crystal & space group & functional & result \\
\hline
ordered GeSe0.5Te0.5 & Cm & r2SCAN+rVV10 & theoretical min. direct gap 0.988 eV \\
NiO6Sb2Sr & R3 & PET-OMat-S (machine-learned potential) & G_H 31.13 GPa; Young's modulus E in the Hill approximation 79.89 GPa; elastic modulus C11 145.6 GPa; elastic modulus C12 71.75 GPa; elastic modulus C13 42.29 GPa; elastic modulus C33 51.17 GPa \\
Sr5Te4Se & C2/m & HSE & calculated density 4.718 g/cc; average nearest-neighbor distance 3.264 Å; unit cell dimension a 15.52 Å; b-axis lattice constant 4.673 Å; unit-cell edge length c 11.46 Å; β angle of the conventional unit cell 119.5 degrees \\
CaO3Pt & P6322 & DFT-LDA & theoretical VBM–CBM gap 1.94 eV \\